Computed values

| Crystal | Space group | Case | Functional | Remark | Result |
|---|---|---|---|---|---|
| tetragonal Sn2IrRhBa | P4/nmm | - | PBEsol | - | near-Fermi-level density of states (DOS, window half-width ≈ 0.4 eV) 0.670 states/eV per atom |
| monoclinic CoNbHfSi2(010) surface | C2/m | 5.7 Å thick film | PBEsol | - | surface energy 2.7 J/m² |
| monoclinic GeB2O3F2 | Cm | - | r2SCAN+rVV10 | - | a-axis length 4.415 Å; b-axis lattice constant 7.647 Å; cell length c 4.522 Å; crystallographic density Dx 3.921 g/cm3; average nearest-neighbour interatomic distance 1.514 Å; avg. distance from Ge to its 3 NNs 2.056 Å |
| orthorhombic Au2Pt2La | Immm | - | MS-B86bl | doubtful: the cell and its end members may not have kept one structure | alloy formation enthalpy from the I4/mmm parent compounds LaAu4 and LaPt4 -20.05 meV atom⁻¹ |
| orthorhombic YLa3Sb4 | Cmmm | O_i×, 32-atom supercell, referenced to the pure elements | HSE06 | doubtful: it includes the strain energy of another functional's geometry | E_form -2.3 eV |
| AlSb | P42/mnm | (100) surface, 7.5 Å film | PBEsol | - | average nearest-neighbour interatomic distance 2.712 Å; z_max − z_min of the slab's atomic positions 3.864 Å; shortest interatomic distance d_min 2.712 Å |
| monoclinic RhLaSi2 | P2_1/m | V_La×, 32-atom supercell, referenced to the pure elements | rev-vdW-DF2 | doubtful: it includes the strain energy of another functional's geometry | E_form 3.9 eV |
| β1-Ni3Si | - | - | PBEsol+DMFT | - | largest paramagnetic-state d-shell local moment at long times 0.074 μB; largest instantaneous d-shell moment m_inst 1.001 μB |